When BPTe4 [I222] is calculated with r²SCAN+D3(BJ), the mean density of states in a window of roughly ±0.2 eV centred on E$_{F}$ is 0.233 states/eV per atom.